Simulation summary

Task: estimate the r2SCAN on r2SCAN+rVV10 geometries result for adsorbed atomic O on α-cristobalite SiO₂(101) with 4.9 Si-H groups per nm² (coverage 0.61 per nm²) (remark: at best metastable, as a reacted form is lower; a bond of the surface opens).
Answer: shift of the vacuum level by the adsorbate (relative to the adsorbate-free surface) -0.02 eV

Task: estimate the r2SCAN on r2SCAN+rVV10 geometries result for reacted AlMe2(OiPr) (split into C4H10AlClO (with Cl from the slab, with no bond to the surface) and CH3 (on Ge)) on Si0.5Ge0.5(100)-(2×1), with one Cl on each dimer atom (coverage 0.82 per nm²) (remark: one random arrangement of the alloy; other products may be lower).
Answer: shift of the vacuum level by the adsorbate (relative to the adsorbate-free surface) -0.21 eV

Q: What does r2SCAN on r2SCAN+rVV10 geometries give for reacted MeOH (split into CH3O (on Si) and H (on C)) on bare (11-20) face of 4H-SiC (coverage 0.93 per nm²) (remark: other products may be lower)?
A: The shift of the vacuum level by the adsorbate (relative to the adsorbate-free surface) is -0.34 eV.

Task: estimate the r2SCAN on r2SCAN+rVV10 geometries result for intact adsorbed ZrCp(NMe2)3 on pristine p(2×2)-reconstructed Ge(100) with buckled dimers (coverage 0.78 per nm²).
Answer: shift of the vacuum level by the adsorbate (relative to the adsorbate-free surface) -1.95 eV

Q: What does r2SCAN on r2SCAN+rVV10 geometries give for intact adsorbed CO on GaN(10-10) (clean surface) (coverage 1.01 per nm²)?
A: The shift of the vacuum level by the adsorbate (relative to the adsorbate-free surface) is 0.64 eV.

Q: What does r2SCAN on r2SCAN+rVV10 geometries give for intact adsorbed SiMe2(NMe2)2 on hydroxylated wz-ZnO(0001) (5.6 μ-OH nm⁻²) (coverage 0.92 per nm²) (remark: the slab has an unscreened polarization field; a bond of the surface opens)?
A: The shift of the vacuum level by the adsorbate (relative to the adsorbate-free surface) is 1.00 eV.

Q: What does r2SCAN on r2SCAN+rVV10 geometries give for the adsorbed product of the step O-H* + O-TiI3* → (O)2TiI2* + HI (earlier: TiI4 binds at O-H and loses I as HI) on hydroxylated anatase TiO₂(001) surface (4.7 terminal OH/nm²) (coverage 0.78 per nm²) (remark: the real surface's full reconstruction is left out; the product may have lower forms)?
A: The shift of the vacuum level by the adsorbate (relative to the adsorbate-free surface) is 0.16 eV.

Task: estimate the r2SCAN on r2SCAN+rVV10 geometries result for intact adsorbed SiMeCl3 on hydroxylated m-HfO₂(-111) with terminal and bridging OH coverages of 2.3 and 2.3 nm⁻² (coverage 0.76 per nm²) (remark: at best metastable, as a reacted form is lower).
Answer: shift of the vacuum level by the adsorbate (relative to the adsorbate-free surface) 0.06 eV